Relaxed structures from a DFT study of interstitial Ar in Mg3CdTe4 (P-43m)

They can include metastable forms and reference structures, such as a clean host or a free molecule. Learned potentials proposed many of the starting structures, and made any amorphous part.

A periodic cell (ArCd6Mg18Te24), relaxed in r2SCAN+rVV10:
49
Lattice="6.4584 -6.4584 6.4584 6.4584 -6.4584 -6.4584 6.4584 12.9167 0" pbc="T T T"
Te 7.959 -4.84 -4.84
Te 11.301 -1.499 -4.836
Te 8.086 1.656 -4.787
Te 11.24 4.81 -4.802
Mg 9.625 -6.476 -3.17
Mg 6.399 -3.255 -3.218
Mg 12.937 -3.172 -3.169
Mg 9.71 0.057 -3.215
Mg 12.896 3.243 -3.216
Mg 9.663 6.456 -3.214
Te 8.177 -1.72 -1.71
Te 4.83 1.628 -1.685
Te 14.56 -1.595 -1.59
Te 17.693 1.646 -1.627
Te 11.282 1.668 -1.6
Te 8.076 4.839 -1.614
Te 14.509 4.814 -1.587
Te 11.242 8.088 -1.616
Te 11.289 -4.832 -1.498
Cd 6.567 -0.102 -0.109
Cd 6.439 -6.422 0.022
Mg 16.123 -3.233 0.019
Cd 12.906 0.031 0.029
Cd 19.29 -0.033 -0.017
Mg 16.125 3.23 0.027
Mg 3.172 3.292 -0.024
Mg 9.695 3.27 0.016
Cd 6.472 6.545 -0.03
Mg 9.668 9.696 0.006
Cd 12.921 -6.48 0.091
Mg 9.698 -3.226 0.075
Te 4.826 -1.677 1.627
Te 8.142 1.642 1.621
Te 11.243 -8.101 1.672
Te 8.067 -4.806 1.665
Te 11.281 -1.599 1.664
Ar 4.791 1.671 1.662
Te 14.539 1.651 1.668
Te 11.267 4.864 1.651
Te 8.082 8.133 1.651
Mg 9.658 -6.446 3.235
Mg 12.907 -3.201 3.236
Mg 9.691 0.033 3.244
Mg 12.905 3.269 3.227
Mg 9.659 6.483 3.229
Mg 6.425 -3.235 3.255
Te 8.054 -1.591 4.81
Te 11.266 1.688 4.815
Te 14.532 4.837 4.836

A periodic cell (ArCd6Mg18Te24, charge -2), relaxed in r2SCAN+rVV10:
49
Lattice="6.4584 -6.4584 6.4584 6.4584 -6.4584 -6.4584 6.4584 12.9167 0" pbc="T T T"
Cd 12.884 6.438 -6.431
Te 8.051 -4.854 -4.812
Te 11.24 -1.633 -4.809
Te 11.229 4.81 -4.834
Mg 6.453 -3.169 -3.304
Mg 9.615 0.018 -3.289
Mg 12.892 3.237 -3.26
Mg 9.641 6.482 -3.268
Mg 9.634 -6.484 -3.152
Mg 12.932 -3.128 -3.137
Te 7.935 -1.486 -1.759
Te 4.74 1.723 -1.827
Te 4.782 -4.781 -1.715
Te 11.224 1.682 -1.682
Te 8.06 4.865 -1.676
Te 14.566 -1.48 -1.588
Te 14.434 4.832 -1.592
Te 11.168 -4.697 -1.546
Mg 9.685 -9.664 -0.067
Mg 16.14 -3.221 -0.091
Mg 3.212 3.198 -0.066
Mg 9.567 9.622 -0.055
Cd 6.409 -6.343 -0.019
Mg 9.513 -2.988 0.007
Cd 12.912 0.156 -0.008
Mg 9.723 3.359 -0.036
Cd 6.376 6.426 -0.01
Cd 12.789 -6.321 0.085
Cd 7.488 -1.068 1.233
Ar 5.161 1.256 1.431
Te 11.194 -8.076 1.611
Te 8.099 -4.834 1.587
Te 14.546 -4.719 1.6
Te 11.341 -1.53 1.564
Te 14.546 1.74 1.644
Te 11.296 4.952 1.624
Te 7.994 8.038 1.611
Te 4.464 -1.983 1.855
Te 8.382 2.02 1.856
Mg 9.643 -6.427 3.217
Mg 12.851 -3.177 3.176
Mg 6.574 -3.122 3.199
Mg 9.523 -0.113 3.151
Mg 12.813 3.251 3.227
Mg 9.707 6.559 3.233
Te 4.893 -4.799 4.841
Te 11.239 1.568 4.786
Te 14.482 4.824 4.797
Te 8.006 -1.552 5.031

A periodic cell (ArCd6Mg18Te24, charge -1, atomic moments summing to 0.5 μB), relaxed in r2SCAN+rVV10:
49
Lattice="6.4584 -6.4584 6.4584 6.4584 -6.4584 -6.4584 6.4584 12.9167 0" pbc="T T T"
Cd 12.901 6.428 -6.396
Te 8.037 -4.796 -4.819
Te 11.223 -1.595 -4.818
Te 11.22 4.817 -4.811
Mg 6.418 -3.179 -3.255
Mg 9.623 0.043 -3.251
Mg 12.895 3.251 -3.253
Mg 9.625 -6.458 -3.171
Mg 12.91 -3.15 -3.17
Mg 9.616 6.466 -3.244
Te 4.711 1.751 -1.866
Te 7.975 -1.525 -1.697
Te 11.241 1.687 -1.679
Te 11.222 8.118 -1.699
Te 11.221 -4.757 -1.573
Te 14.546 -1.54 -1.612
Te 17.739 1.601 -1.567
Te 8.036 4.839 -1.65
Te 14.47 4.831 -1.606
Mg 9.585 -3.094 -0.058
Mg 3.188 3.25 -0.12
Mg 9.63 9.677 -0.051
Mg 9.667 -9.665 -0.024
Mg 16.122 -3.211 -0.044
Cd 12.899 0.116 -0.022
Mg 9.692 3.296 -0.034
Cd 12.843 6.524 -0.028
Cd 12.847 -6.387 0.058
Cd 6.443 6.453 0.052
Cd 7.377 -0.928 1.115
Ar 5.026 1.406 1.383
Te 11.266 -1.535 1.546
Te 11.212 -8.07 1.622
Te 8.042 -4.783 1.551
Te 14.527 -4.743 1.617
Te 14.525 1.704 1.646
Te 11.262 4.883 1.627
Te 8.073 8.107 1.638
Te 4.636 -1.886 1.828
Te 8.314 1.827 1.821
Mg 9.627 -6.379 3.161
Mg 12.828 -3.159 3.152
Mg 12.874 3.28 3.24
Mg 9.69 6.511 3.231
Mg 6.481 -3.288 3.299
Mg 9.729 -0.011 3.282
Te 8.069 -8.046 4.803
Te 8.008 -1.544 4.858
Te 11.317 1.649 4.864

A periodic cell (ArCd6Mg18Te24, charge -1, atomic moments summing to 0.4 μB), relaxed in r2SCAN+rVV10 with forces of up to 0.10 eV/Å left:
49
Lattice="6.4584 -6.4584 6.4584 6.4584 -6.4584 -6.4584 6.4584 12.9167 0" pbc="T T T"
Ar 11.58 1.361 -5.042
Te 8.149 -4.885 -4.808
Te 8.073 1.641 -4.774
Te 11.343 4.822 -4.759
Te 11.186 -1.914 -4.693
Mg 9.769 -6.45 -3.19
Mg 6.538 -3.263 -3.236
Mg 9.727 -0.039 -3.19
Mg 13.134 3.217 -3.197
Mg 6.502 3.291 -3.172
Mg 9.758 6.488 -3.213
Te 4.835 1.589 -1.705
Te 8.183 -8.048 -1.56
Te 11.353 -4.851 -1.572
Te 4.891 -4.789 -1.626
Te 1.696 -1.691 -1.611
Te 8.116 -1.656 -1.606
Te 14.599 -1.61 -1.649
Te 11.334 1.675 -1.586
Te 8.233 4.837 -1.613
Te 11.394 -11.314 -1.546
Cd 5.499 5.496 -0.952
Mg 3.231 3.152 -0.061
Mg 9.759 -9.713 0.01
Cd 6.487 -6.423 0.019
Mg 9.726 -3.252 0.004
Mg 16.153 -3.206 -0.004
Cd 6.482 0.038 -0.047
Cd 12.936 -0.008 -0.023
Cd 12.944 -6.479 0.078
Mg 3.33 -3.216 0.074
Mg 9.762 3.258 0.06
Cd 6.537 12.833 0.063
Te 11.323 -1.654 1.605
Te 4.907 -1.572 1.649
Te 8.121 1.621 1.589
Te 14.615 1.601 1.612
Te 11.318 -8.135 1.678
Te 8.118 -4.799 1.67
Te 11.373 4.851 1.666
Te 8.366 8.152 1.717
Mg 9.675 -6.51 3.218
Mg 9.667 -0.065 3.18
Mg 13.004 3.211 3.191
Mg 6.448 -3.226 3.256
Mg 6.545 3.164 3.265
Mg 9.793 6.508 3.266
Te 11.172 1.744 4.592
Te 8.08 -1.643 4.846

A periodic cell (ArCd12Mg36Te48), relaxed in r2SCAN+rVV10 with forces of up to 0.10 eV/Å left:
97
Lattice="6.4584 12.9167 6.4584 6.4584 6.4584 -12.9167 -6.4584 12.9167 -6.4584" pbc="T T T"
Te 1.51 20.977 -17.773
Mg 3.193 19.336 -16.114
Te 1.621 17.7 -14.538
Te 4.85 20.984 -14.429
Mg 3.246 16.127 -12.919
Cd 0.005 19.361 -12.912
Mg 3.238 22.595 -12.872
Te 4.838 11.276 -11.32
Te 1.656 14.534 -11.294
Te -1.636 17.729 -11.296
Te 4.837 17.709 -11.278
Te 1.635 20.991 -11.273
Te 4.841 24.204 -11.275
Mg 6.422 9.674 -9.697
Mg 3.27 12.912 -9.728
Mg 0.021 16.142 -9.726
Mg 6.471 16.124 -9.696
Mg 3.247 19.355 -9.7
Mg 0.011 22.604 -9.706
Mg 6.477 22.591 -9.699
Mg 3.234 25.826 -9.695
Mg 6.453 29.039 -9.697
Te 1.721 11.198 -8.18
Te -1.611 14.527 -8.19
Te 4.829 8.055 -8.099
Te 8.13 11.236 -8.129
Te 4.865 14.508 -8.116
Te 1.663 17.713 -8.11
Te 8.103 17.72 -8.11
Te 4.837 20.994 -8.115
Te 1.643 24.188 -8.107
Te 8.107 24.19 -8.108
Te 4.824 27.454 -8.099
Cd 0.119 12.806 -6.582
Mg 3.267 9.649 -6.461
Cd 6.513 12.858 -6.516
Mg 3.286 16.122 -6.49
Mg 9.683 16.122 -6.467
Mg -3.261 16.18 -6.498
Cd 0.056 19.419 -6.517
Cd 6.469 19.355 -6.483
Mg 3.252 22.598 -6.485
Mg 9.699 22.588 -6.482
Cd 6.473 25.825 -6.473
Mg 3.233 29.048 -6.469
Te -1.605 11.199 -4.856
Te 4.862 11.263 -4.868
Te 1.729 14.527 -4.855
Te 8.1 14.507 -4.857
Te -1.602 17.871 -4.858
Te 8.116 20.976 -4.857
Te 1.653 8.078 -4.845
Ar -1.635 14.558 -4.824
Te 4.85 17.724 -4.844
Te 11.271 17.702 -4.832
Te 1.675 21.013 -4.839
Te 4.847 24.177 -4.848
Mg 3.245 6.455 -3.252
Mg 3.281 12.892 -3.258
Mg 6.474 16.11 -3.262
Mg 3.257 19.361 -3.257
Mg 0.017 22.587 -3.251
Mg 6.472 22.562 -3.278
Mg 3.236 25.809 -3.271
Mg 0.024 9.658 -3.241
Mg 0.041 16.181 -3.199
Mg 9.692 19.346 -3.243
Te 1.624 4.833 -1.678
Te -1.632 8.091 -1.652
Te 4.832 8.1 -1.673
Te 1.662 11.27 -1.664
Te 4.84 14.539 -1.651
Te 8.096 17.71 -1.658
Te 4.845 20.994 -1.664
Te 1.649 24.179 -1.656
Te 1.674 17.756 -1.623
Te -1.621 21.014 -1.637
Cd 0.006 6.464 -0.021
Mg 3.245 9.675 -0.023
Cd 0.053 12.868 0.036
Cd 6.466 12.906 -0.016
Mg 3.255 16.128 -0.008
Cd 0.009 19.378 0
Cd 6.477 19.363 -0.023
Mg 3.238 22.569 -0.025
Te 1.638 8.096 1.612
Te 4.838 11.26 1.615
Te 1.669 14.543 1.638
Te 8.095 14.538 1.617
Te 4.838 17.738 1.616
Te 1.645 21.005 1.635
Mg 3.234 6.491 3.221
Mg 3.242 12.887 3.211
Mg 6.459 16.13 3.202
Mg 3.243 19.366 3.215
Te 4.817 14.541 4.785
Cd 6.41 12.863 6.408

A periodic cell (ArCd6Mg18Te24), relaxed in HSE06:
49
Lattice="6.4584 -6.4584 6.4584 6.4584 -6.4584 -6.4584 6.4584 12.9167 0" pbc="T T T"
Te 7.959 -4.84 -4.84
Te 11.301 -1.499 -4.836
Te 8.086 1.656 -4.787
Te 11.24 4.81 -4.802
Mg 9.625 -6.476 -3.17
Mg 6.399 -3.255 -3.218
Mg 12.937 -3.172 -3.169
Mg 9.71 0.057 -3.215
Mg 12.896 3.243 -3.216
Mg 9.663 6.456 -3.214
Te 8.177 -1.72 -1.71
Te 4.83 1.628 -1.685
Te 14.56 -1.595 -1.59
Te 17.693 1.646 -1.627
Te 11.282 1.668 -1.6
Te 8.076 4.839 -1.614
Te 14.509 4.814 -1.587
Te 11.242 8.088 -1.616
Te 11.289 -4.832 -1.498
Cd 6.567 -0.102 -0.109
Cd 6.439 -6.422 0.022
Mg 16.123 -3.233 0.019
Cd 12.906 0.031 0.029
Cd 19.29 -0.033 -0.017
Mg 16.125 3.23 0.027
Mg 3.172 3.292 -0.024
Mg 9.695 3.27 0.016
Cd 6.472 6.545 -0.03
Mg 9.668 9.696 0.006
Cd 12.921 -6.48 0.091
Mg 9.698 -3.226 0.075
Te 4.826 -1.677 1.627
Te 8.142 1.642 1.621
Te 11.243 -8.101 1.672
Te 8.067 -4.806 1.665
Te 11.281 -1.599 1.664
Ar 4.791 1.671 1.662
Te 14.539 1.651 1.668
Te 11.267 4.864 1.651
Te 8.082 8.133 1.651
Mg 9.658 -6.446 3.235
Mg 12.907 -3.201 3.236
Mg 9.691 0.033 3.244
Mg 12.905 3.269 3.227
Mg 9.659 6.483 3.229
Mg 6.425 -3.235 3.255
Te 8.054 -1.591 4.81
Te 11.266 1.688 4.815
Te 14.532 4.837 4.836

A periodic cell (ArCd6Mg18Te24, charge -1, net moment 1 μB), relaxed in HSE06:
49
Lattice="6.4584 -6.4584 6.4584 6.4584 -6.4584 -6.4584 6.4584 12.9167 0" pbc="T T T"
Cd 12.902 6.43 -6.401
Te 8.024 -4.796 -4.816
Te 11.224 -1.581 -4.817
Te 11.228 4.822 -4.811
Mg 6.407 -3.18 -3.253
Mg 12.894 3.249 -3.251
Mg 9.624 -6.457 -3.174
Mg 12.909 -3.152 -3.172
Mg 9.624 0.051 -3.248
Mg 9.619 6.469 -3.246
Te 4.711 1.751 -1.869
Te 7.984 -1.536 -1.705
Te 11.246 1.686 -1.672
Te 8.039 4.843 -1.651
Te 11.223 8.111 -1.689
Te 11.22 -4.758 -1.569
Te 14.543 -1.541 -1.61
Te 17.737 1.599 -1.565
Te 14.47 4.835 -1.606
Mg 3.192 3.246 -0.114
Mg 9.665 -9.666 -0.023
Mg 16.124 -3.208 -0.039
Mg 9.584 -3.097 -0.045
Cd 12.899 0.112 -0.022
Mg 9.692 3.297 -0.032
Cd 6.444 6.452 0.045
Cd 12.844 6.518 -0.027
Mg 9.63 9.677 -0.046
Cd 12.847 -6.386 0.056
Cd 7.366 -0.913 1.086
Ar 5.028 1.406 1.38
Te 11.213 -8.068 1.614
Te 8.031 -4.794 1.556
Te 14.528 -4.749 1.61
Te 11.273 -1.532 1.552
Te 14.522 1.699 1.642
Te 11.266 4.888 1.629
Te 8.064 8.1 1.635
Te 4.641 -1.881 1.818
Te 8.315 1.824 1.815
Mg 9.63 -6.383 3.164
Mg 12.834 -3.165 3.155
Mg 12.877 3.28 3.238
Mg 9.687 6.51 3.232
Mg 6.476 -3.282 3.297
Mg 9.728 -0.006 3.285
Te 8.068 -8.047 4.809
Te 8.01 -1.548 4.868
Te 11.323 1.653 4.869

A periodic cell (ArCd6Mg18Te24, charge -2), relaxed in HSE06:
49
Lattice="6.4584 -6.4584 6.4584 6.4584 -6.4584 -6.4584 6.4584 12.9167 0" pbc="T T T"
Cd 12.883 6.446 -6.438
Te 8.049 -4.855 -4.815
Te 11.244 -1.628 -4.81
Te 11.231 4.814 -4.836
Mg 6.449 -3.175 -3.304
Mg 9.62 0.021 -3.286
Mg 12.892 3.238 -3.262
Mg 9.64 6.483 -3.27
Mg 9.629 -6.484 -3.151
Mg 12.933 -3.124 -3.135
Te 7.956 -1.509 -1.766
Te 4.723 1.74 -1.841
Te 11.229 1.686 -1.679
Te 8.061 4.867 -1.675
Te 11.238 8.133 -1.71
Te 11.175 -4.705 -1.551
Te 14.569 -1.486 -1.588
Te 14.438 4.827 -1.593
Mg 9.685 -9.665 -0.064
Mg 16.141 -3.221 -0.088
Mg 3.211 3.202 -0.063
Cd 6.412 -6.348 -0.019
Mg 9.523 -2.999 0.013
Cd 12.909 0.147 -0.008
Mg 9.725 3.363 -0.033
Cd 6.374 6.428 -0.014
Mg 9.563 9.618 -0.049
Cd 12.796 -6.326 0.081
Cd 7.481 -1.057 1.22
Ar 5.149 1.267 1.421
Te 11.196 -8.074 1.614
Te 8.093 -4.831 1.586
Te 14.547 -4.721 1.605
Te 11.337 -1.531 1.568
Te 14.541 1.737 1.642
Te 11.294 4.948 1.629
Te 7.995 8.036 1.616
Te 4.458 -1.991 1.869
Te 8.388 2.026 1.866
Mg 9.639 -6.425 3.215
Mg 12.853 -3.174 3.176
Mg 6.575 -3.123 3.2
Mg 9.526 -0.112 3.153
Mg 12.817 3.251 3.23
Mg 9.706 6.557 3.234
Te 4.887 -4.793 4.835
Te 11.236 1.573 4.784
Te 14.486 4.826 4.8
Te 8.009 -1.554 5.023

A periodic cell (ArCd6Mg18Te24), relaxed in DD-RSH-CAM with forces of up to 0.10 eV/Å left:
49
Lattice="6.4584 -6.4584 6.4584 6.4584 -6.4584 -6.4584 6.4584 12.9167 0" pbc="T T T"
Te 7.963 -4.836 -4.834
Te 11.294 -1.502 -4.831
Te 8.092 1.659 -4.782
Te 11.237 4.805 -4.796
Mg 9.625 -6.476 -3.172
Mg 6.397 -3.256 -3.218
Mg 12.937 -3.172 -3.17
Mg 9.71 0.058 -3.212
Mg 12.898 3.244 -3.215
Mg 9.663 6.457 -3.216
Te 8.18 -1.727 -1.715
Te 4.825 1.631 -1.691
Te 14.565 -1.597 -1.596
Te 17.688 1.647 -1.63
Te 11.279 1.675 -1.604
Te 8.081 4.836 -1.62
Te 14.514 4.812 -1.591
Te 11.237 8.09 -1.619
Te 11.284 -4.829 -1.504
Cd 6.568 -0.101 -0.11
Cd 6.439 -6.422 0.022
Mg 16.123 -3.232 0.02
Cd 12.906 0.03 0.027
Cd 19.29 -0.033 -0.016
Mg 16.126 3.23 0.027
Mg 3.172 3.291 -0.023
Mg 9.695 3.271 0.016
Cd 6.472 6.544 -0.031
Mg 9.668 9.696 0.006
Cd 12.921 -6.479 0.09
Mg 9.697 -3.227 0.075
Te 4.824 -1.682 1.63
Te 8.148 1.645 1.626
Te 11.24 -8.105 1.675
Te 8.07 -4.801 1.671
Te 11.274 -1.603 1.669
Ar 4.791 1.671 1.662
Te 14.542 1.656 1.671
Te 11.264 4.86 1.658
Te 8.085 8.137 1.655
Mg 9.658 -6.447 3.233
Mg 12.907 -3.202 3.235
Mg 9.691 0.033 3.247
Mg 12.906 3.27 3.227
Mg 9.659 6.484 3.228
Mg 6.423 -3.236 3.256
Te 8.057 -1.597 4.806
Te 11.264 1.695 4.81
Te 14.537 4.835 4.833

A periodic cell (ArCd6Mg18Te24, charge -1, net moment 1 μB), relaxed in DD-RSH-CAM:
49
Lattice="6.4584 -6.4584 6.4584 6.4584 -6.4584 -6.4584 6.4584 12.9167 0" pbc="T T T"
Cd 12.903 6.43 -6.401
Te 8.028 -4.792 -4.811
Te 11.22 -1.585 -4.812
Te 11.225 4.82 -4.808
Mg 6.405 -3.179 -3.253
Mg 12.894 3.249 -3.25
Mg 9.626 -6.456 -3.176
Mg 12.907 -3.153 -3.175
Mg 9.623 0.053 -3.249
Mg 9.619 6.469 -3.246
Te 4.711 1.752 -1.865
Te 7.991 -1.542 -1.71
Te 11.241 1.689 -1.674
Te 8.043 4.839 -1.654
Te 11.218 8.115 -1.692
Te 11.218 -4.755 -1.574
Te 14.545 -1.547 -1.614
Te 17.732 1.601 -1.567
Te 14.475 4.832 -1.612
Mg 3.193 3.246 -0.111
Mg 9.664 -9.665 -0.022
Mg 16.124 -3.207 -0.038
Mg 9.586 -3.1 -0.044
Cd 12.898 0.111 -0.022
Mg 9.69 3.295 -0.03
Cd 6.444 6.45 0.045
Cd 12.845 6.518 -0.028
Mg 9.631 9.678 -0.045
Cd 12.848 -6.387 0.055
Cd 7.36 -0.907 1.076
Ar 5.029 1.406 1.379
Te 11.209 -8.072 1.617
Te 8.034 -4.791 1.562
Te 14.532 -4.744 1.613
Te 11.27 -1.536 1.558
Te 14.525 1.702 1.645
Te 11.263 4.884 1.632
Te 8.067 8.104 1.638
Te 4.639 -1.879 1.818
Te 8.312 1.826 1.815
Mg 9.633 -6.383 3.166
Mg 12.834 -3.167 3.156
Mg 12.877 3.28 3.238
Mg 9.686 6.509 3.232
Mg 6.473 -3.281 3.297
Mg 9.728 -0.002 3.285
Te 8.073 -8.051 4.805
Te 8.015 -1.553 4.863
Te 11.32 1.658 4.867

A periodic cell (ArCd6Mg18Te24, charge -2), relaxed in DD-RSH-CAM:
49
Lattice="6.4584 -6.4584 6.4584 6.4584 -6.4584 -6.4584 6.4584 12.9167 0" pbc="T T T"
Cd 12.885 6.446 -6.438
Te 8.054 -4.851 -4.811
Te 11.24 -1.632 -4.805
Te 11.228 4.811 -4.833
Mg 6.447 -3.175 -3.304
Mg 9.621 0.024 -3.287
Mg 12.891 3.238 -3.261
Mg 9.639 6.483 -3.271
Mg 9.631 -6.482 -3.153
Mg 12.932 -3.125 -3.137
Te 7.964 -1.516 -1.773
Te 4.722 1.742 -1.837
Te 11.224 1.69 -1.681
Te 8.065 4.862 -1.678
Te 11.233 8.136 -1.713
Te 11.174 -4.702 -1.556
Te 14.571 -1.492 -1.592
Te 14.444 4.824 -1.599
Mg 9.684 -9.664 -0.062
Mg 16.141 -3.22 -0.086
Mg 3.212 3.202 -0.059
Cd 6.413 -6.348 -0.019
Mg 9.524 -3.002 0.015
Cd 12.908 0.144 -0.008
Mg 9.722 3.361 -0.031
Cd 6.374 6.425 -0.013
Mg 9.564 9.62 -0.047
Cd 12.797 -6.327 0.082
Cd 7.469 -1.044 1.205
Ar 5.148 1.269 1.419
Te 11.192 -8.078 1.617
Te 8.096 -4.829 1.592
Te 14.55 -4.717 1.608
Te 11.336 -1.536 1.574
Te 14.544 1.739 1.645
Te 11.291 4.945 1.632
Te 7.997 8.04 1.619
Te 4.457 -1.987 1.869
Te 8.384 2.026 1.866
Mg 9.642 -6.424 3.216
Mg 12.854 -3.177 3.178
Mg 6.574 -3.123 3.2
Mg 9.526 -0.111 3.153
Mg 12.818 3.252 3.23
Mg 9.705 6.555 3.234
Te 4.88 -4.79 4.834
Te 11.234 1.579 4.784
Te 14.491 4.822 4.796
Te 8.015 -1.559 5.021
